Compound & Symmetry & System & Theory & Remark & Result \\
\hline
organosilicate glass (SiCOH) in porous form (methyl:Si = 2:3, cell formula Si$_{27}$C$_{18}$O$_{45}$H$_{54}$) & - & one HF molecule, at one cell's lowest site, centred 2.24 Å from the nearest atom of the undisturbed glass, closest contact H to O 1.64 Å & rev-vdW-DF2 on r²SCAN+rVV10 geometries & not checked against measurements; the glass is a bond-switching model & solution energy (from the free gas, negative if bound) -0.48 eV \\
amorphous In-Ga-Zn oxide (In:Ga:Zn = 2:3:1) & - & O atom (bonded to 1 In, 1 Ga and 1 Zn; 3.90 Å from the defect) at interstitial H (charge -1; as a hydroxyl; nearest metals Zn at 2.5 Å, Ga at 2.5 Å, Ga at 2.6 Å, Ga at 2.8 Å and Ga at 3.2 Å) & r2SCAN meta-GGA & such values missed their lab check; a learned potential made the glass; metals trap two of the electrons, and in HSE06 such forms are almost never as stable as charge +1 & quadrupole coupling C_Q of ¹⁷O -5.26 MHz; field-gradient asymmetry η 0.56 \\
AlH$_{2}$(N(CH$_{3}$)$_{3}$)* on Ir(111) & - & - & rev-vdW-DF2 & - & net Bader charge on the adsorbate 1.62 e; work function change on adsorption (one adsorbate per 1.03 nm²) -2.71 eV; highest harmonic wavenumber of the adsorbate 3044 cm-1 \\
amorphous SiO$_{2}$ with 4.1 OH/nm² & - & reaction O-H* + Ru(PhEt)(Et-chd) → O-Ru(PhEt)(Et-chd·H)* (Ru(PhEt)(Et-chd) = (1-ethyl-1,4-cyclohexadiene)(ethylbenzene)ruthenium) at a full inhibitor layer of trimethoxy(propyl)silane (bound by Si(nPr)(OMe)3 + H* → SiC5H13O2* + CH4O; 2.8 per nm²), 1.45 nm² cell & optB88-vdW//r²SCAN+rVV10 & not checked against measurements; a structure isn't fully relaxed; crowded by its periodic images; from a constrained structure, not a true saddle; one patch of a glass that a learned potential made; the slab has a lower form & activation barrier (from the adsorbed state) 6.28 eV \\
surface-hydroxylated m-HfO$_{2}$($\bar{1}$11) (2.3 OH_t and 2.3 OH_br per nm²) & - & surface Hf atom (bonded to 7 O and H; 2.0 Å below the adsorbate-free surface's top heavy atom) beside intact adsorbed trisilylamine, coverage 0.76 per nm² & r²SCAN ΔSCF on r²SCAN+rVV10 geometries & its lab check passed, but had no case like this; its calibration, in a metal, may not carry over; less sure for a transition metal in a compound & core-level Hf 4f7/2 binding energy (from the vacuum level of the adsorbate-free surface, calibrated to one measured line) 21.52 eV \\
pristine Ru(0001) compared to β-Si$_{3}$N$_{4}$(0001) bearing OH (6.0 nm⁻²) and NH (6.0 nm⁻²) & - & initial uptake of tricarbonyl(trimethylenemethane)ruthenium after the inhibitor aniline (100 Pa; a layer with a one-molecule gap in each cell wherever it stays), precursor at 10 Pa & transition-state theory on optB88-vdW//r²SCAN+rVV10 (no better than guessing on published processes) & r2SCAN+rVV10 missed its lab check on sticking probabilities; first steps on ideal surfaces, not a film's selectivity; the limits are for a further step that takes 1 s or no time; the slab has a lower form; this approach missed its lab check on selectivity; uptake on Ru(0001) may be too high; uptake on hydroxylated Si3N4 may be too low & lower limit of log10 of the uptake rate on Ru(0001) over that on hydroxylated Si3N4 (250 °C) 11.2; lower limit of log10 of the uptake rate on Ru(0001) over that on hydroxylated Si3N4 (350 °C) 10.2; upper limit of log10 of the uptake rate on Ru(0001) over that on hydroxylated Si3N4 (250 °C) 12.5; upper limit of log10 of the uptake rate on Ru(0001) over that on hydroxylated Si3N4 (350 °C) 12.3 \\
gas-phase dissociative ionization e⁻ + Bi(OtBu) → Bi + OtBu⁺ (rearranged) + 2 e⁻ & - & - & CCSD(T)//ωB97X-D3(BJ) & not checked against measurements & thermochemical threshold energy at 0 K 8.19 eV \\
a-SiOCN containing 11 at.% H (Si$_{40}$O$_{40}$N$_{18}$C$_{10}$H$_{14}$ cell) & - & reaction Si-N + HCl → Si-Cl + H-N of one molecule with one Si-N bond, at one 1.72 Å bond picked as typical, with the attacked Si bonded to 2 O and 2 N, and the leaving N to 3 Si at angles of 122° and 127° to the bond & r²SCAN+rVV10 & this method missed its lab check on reaction energies; the glass is a bond-switching model; the attacked bond doesn't fully break & reaction energy (from the free gas and the empty glass, negative if favourable) 1.20 eV \\
indium gallium zinc oxide & R3m & $\mathrm{Ca_{Ga}}$ defect, ordered model, charge -1, no free-carrier scattering, 1e20 defects/cm³, averaged over directions & HSE06 (partly with r²SCAN force constants) + T-matrix and Boltzmann transport & the same calculation in r2SCAN missed its lab check on dopants that give free carriers; the defect's scattering is probably a little low; the real, disordered material conducts heat much less well & lattice thermal conductivity at 300 K (free paths limited by boundaries to 20 nm) 5.42 W/(m K); lattice thermal conductivity at 300 K (free paths limited by boundaries to 100 nm) 9.51 W/(m K); lattice thermal conductivity at 300 K (free paths limited by boundaries to 1000 nm) 16.0 W/(m K) \\
clean InP(110) & - & C atom (bonded to 2 H, O and C) of intact adsorbed EtOH, coverage 0.68 per nm² & r²SCAN on r²SCAN+rVV10 geometries & - & Bader charge of C (ground state) 0.40 e; Bader charge of C (with the core hole, counting its charge) -0.60 e; adsorbate's gain of Bader electrons with the core hole (which overstates the charge transfer) 0.17 \\
β-phase Si$_{3}$N$_{4}$ (0001) surface with areal densities of 6.0 NH$_{2}$/nm² and 6.0 NH/nm² & - & band of the Si-N stretch of NH bonded to Hf and Si (2 modes per cell) at the reacting site after the step N-H* + Hf(NEtMe)4 → N-Hf(NEtMe)3* + HNEtMe, 1.5 nm² cell & DFT (PBEsol) & not checked against measurements; the product may have lower forms & infrared intensity (per cell, field normal to the surface) 78 km/mol \\
alpha-alumina & R$\bar{3}$c & $\mathrm{C_{Al}}$-$\mathrm{N_{O}}$ associate, charge -1, spin 1/2, about C1 symmetry, nucleus: N with 1 C at 1.38 Å and 3 Al at 1.90 to 2.01 Å, part of the defect, 1.38 Å from the atom with the most spin & HSE06 hybrid DFT & this charge is never the stable one & isotropic ¹⁴N hyperfine coupling a -0.46 MHz; axial ¹⁴N hyperfine coupling b (A∥ = a + 2b) 5.79 MHz; quadrupole coupling eQVzz/h of ¹⁴N 3.32 MHz; field-gradient asymmetry η 0.24; net spin on the atom (in its Voronoi cell) 0.095 electrons; net s spin on the atom (in its PAW sphere) 0.001 electrons \\
dissociation of OsO$_{3}$F into OsO$_{3}$ and F in the gas phase & - & - & B2GP-PLYP-D3(BJ)//ωB97X-D3(BJ) & not checked against measurements & bond dissociation energy at 0 K 2.47 eV \\
(001)-oriented polar orthorhombic Hf$_{0.5}$Zr$_{0.5}$O$_{2}$ (space group Pca2_1) between short-circuited tantalum-terminated TaN(111) electrodes & - & 8 cation planes thick, ordered alloy, rock-salt TaN strained to fit the film, abrupt single-domain model, polarization counted from cubic fluorite, at the interface that the polarization points toward & r²SCAN+rVV10 & not checked against measurements; an electrode reconstructed & distance from the film's outermost cations to the electrode's first plane 2.55 Å; buckling of the electrode's first plane 0.40 Å; Bader charge of the nearer half of the electrode 1.38 e/nm²; mean Bader charge of the film's outermost O -1.32 e; greatest height of the film's O beyond its outermost cations 1.01 Å \\
isolated S⁰–Ta⁰ atom pair & - & lowest electronic state found & scalar-relativistic r²SCAN & - & highest occupied orbital energy (0.25 Å apart) -5.42 eV; highest occupied orbital energy (0.3 Å apart) -3.68 eV; highest occupied orbital energy (0.35 Å apart) -2.91 eV; highest occupied orbital energy (0.4 Å apart) -3.17 eV; highest occupied orbital energy (0.45 Å apart) -4.09 eV; highest occupied orbital energy (0.5 Å apart) -3.86 eV \\
pristine Ru(0001) surface & - & reaction Ru(dmbd)(CO)3 → C9H9O3Ru* + H* (dissociative adsorption; dmbd = 2,3-dimethylbutadiene), 1.01 nm² cell & r²SCAN+rVV10 & not checked against measurements & adsorption energy before reaction (negative if bound) -3.99 eV \\
rutile-type TiO$_{2}$ with 1 Ca on the Ti sublattice and 2 F on the O sublattice per 8-formula-unit cell & - & lowest arrangement found, stress-free, space group P1, the ideal rutile cell's axes a ≤ b, single domain at 0 K and fixed strain & DFT-LDA & the same calculation in r2SCAN+rVV10 missed its lab check; the cell is polar, so this may be a frozen ferroelectric's response; undoped rutile TiO2 comes out much too soft & permittivity between fields of ±1 MV/cm (along c) 63.8; polarization induced by 1 MV/cm (along c, in the stiffer sense) 5.42 μC/cm²; energy density stored at 1 MV/cm (along c, in the stiffer sense) 2.68 J/cm³; polarization induced by 1 MV/cm (along c, in the softer sense) 5.71 μC/cm²; energy density stored at 1 MV/cm (along c, in the softer sense) 2.86 J/cm³ \\
hexagonal boron nitride & - & $\mathrm{C_{N}}$ defect, at the measured lattice, charge 0, spin 1/2, about D3h symmetry & r²SCAN on HSE06 geometries & - & net spin on all the B atoms 0.13 electrons; net spin on all the C atoms 0.60 electrons; net spin on all the N atoms 0.28 electrons \\
reaction RhCp(CO)2(g) + 2 Al(CH3)3(g) → RhAl(s) + AlCp(g) + 2/3 CH2CHCCH(g) + 2 CO(g) + H2(g) + 10/3 CH4(g) & - & - & r²SCAN+rVV10//rev-vdW-DF2 & this method missed its lab check, putting depositions too far uphill & electronic reaction energy 0.86 eV; reaction free energy with each gas at 1 bar (200 °C) -1.99 eV; reaction free energy with each gas at 1 bar (300 °C) -2.52 eV; reaction free energy with each gas at 1 bar (400 °C) -3.04 eV \\
Si0.5Ge0.5(100), with OH on each dimer's Si and H on its Ge, on alternate sides of the row & - & reaction O-H* + SiMe3(NMe2) → O-SiMe3* + HNMe2 (SiMe3(NMe2) = (dimethylamino)trimethylsilane), 1.22 nm² cell, gas at 10 Pa & transition-state theory on optB88-vdW//r²SCAN+rVV10 & r2SCAN+rVV10 missed its lab check on sticking probabilities; one random arrangement of the alloy & log10 of the net rate per site in s⁻¹, ignoring competing reactions (150 °C) 2.4; log10 of the net rate per site in s⁻¹, ignoring competing reactions (250 °C) 1.5; log10 of the net rate per site in s⁻¹, ignoring competing reactions (350 °C) 0.9; log10 of the net rate per site in s⁻¹, ignoring competing reactions (450 °C) 0.5 \\
silicon carbide & F$\bar{4}$3m & 30° partial dislocation of Shockley type, Burgers vector 1/6⟨112⟩, line along ⟨110⟩, glide plane (111), core structure: shuffle set, without the glide set's core column, dipole array with cores 14 Å apart & HSE06 on r²SCAN geometries & not checked against measurements; the cell has little or no gap, so it may not be converged & line energy (core, elastic and stacking fault parts, mean of the C and Si cores) 1.876 eV/Å \\
O vacancy with 2 neighboring O replaced by 2 N, near the a-SiO$_{2}$/a-InGaZnO$_{4}$ interface & - & 0.8 Å into the amorphous InGaZnO4 from interface 1 & HSE06 hybrid DFT & one site in one model & net spin moment (charge state +3) 1 μB; largest Hirshfeld spin of one atom, on N (charge state +3) 0.43 μB \\
MgO & Fm-3m & Zn on Mg's site, in its lowest form at each charge & DD-r²SCAN & not checked against measurements & isotropic principal value of the elastic dipole (positive if it expands the crystal) (charge 0) 1.0 eV \\
copper dialuminide & I4/mcm & $\mathrm{S_{Cu}}$ defect & PBEsol + defect scattering theory & not checked against measurements & residual resistivity in the dilute limit (averaged over directions) 10.2 μΩ cm per at.% \\
the gas-phase dissociative electron attachment e⁻ + IrOI2 → IrI2 + O⁻ & - & - & PBE0-D3(BJ)//ωB97X-D3(BJ) & not checked against measurements & thermochemical threshold energy at 0 K 2.97 eV \\
wurtzite Al$_{0.75}$Sc$_{0.25}$N co-doped with Zn (2.08% of cation sites) and Hf (2.08% of cation sites) & - & stress-free, one quasi-random Al34Sc12HfZnN48 cell & r²SCAN+rVV10 & not checked against measurements & lattice constant a 3.231 Å; lattice constant c 5.015 Å \\
gaseous BCl2Br & - & name: bromodichloroborane & r²SCAN-D4//ωB97X-D3(BJ) & not checked against measurements & adiabatic electron affinity 0.80 eV; anion vertical detachment energy 1.93 eV \\
Ge-Ge bond cleavage by F⁻ in the germanium cluster model Ge(GeH$_{3}$)$_{2}$F-GeH$_{3}$ in water & - & 3 further explicit waters, etchant at 1 mol/L, associative path & ωB97M-V/SMD//B3LYP-D4 & this method missed its lab check; no saddle was found, so a constrained structure stands in for it; in ωB97M-V/SMD it lies below a neighboring minimum, so is no barrier from that side & Gibbs energy of the first transition state relative to the separated reactants (Ge-F forms, 25 °C) 30.5 kJ/mol \\
a free-standing (010) film of 8 cation layers cut from brookite (Pbca) TiO2 & - & indexed on a 9.2 × 5.4 × 5.1 Å cell, bare & PBEsol on r²SCAN+rVV10 geometries & not checked against measurements; these methods wrongly put other TiO2 phases below rutile & energy relative to the bulk rutile (P42/mnm) phase 132.0 meV per cation; energy of the crystal that it was cut from relative to the bulk rutile (P42/mnm) phase -41.9 meV per cation \\
first transition state in the aqueous cleavage of the In-P bond of InCl2(H2O)-PH2 (a cluster model of InP) by acid hydrolysis with H3O⁺ & - & 3 further explicit waters, etchant at 1 mol/L, hydrolysis; at this point: H transfer & B3LYP-D4/C-PCM & - & In-P distance (bond to the leaving group) 2.523 Å; magnitude of the imaginary frequency 1056 cm-1 \\
the reaction CCO* → C2* + O* on Mo(111) & - & - & harmonic transition-state theory on r²SCAN+rVV10//rev-vdW-DF2 & the same calculation in rev-vdW-DF2 missed its lab check on barriers & log10 of the forward rate constant in s⁻¹ (200 °C) 6.6; log10 of the forward rate constant in s⁻¹ (300 °C) 7.8; log10 of the forward rate constant in s⁻¹ (400 °C) 8.6; log10 of the backward rate constant in s⁻¹ (300 °C, per site at unit coverages) -3.0 \\
gas-phase reaction S(OEt)2 → SH(OEt) + MeCHO & - & - & transition-state theory on CCSD(T)//PBE0-D3(BJ) & not checked against measurements & log10 of the high-pressure rate constant in s⁻¹ (200 °C) -11.1; log10 of the high-pressure rate constant in s⁻¹ (300 °C) -6.8; log10 of the high-pressure rate constant in s⁻¹ (400 °C) -3.8 \\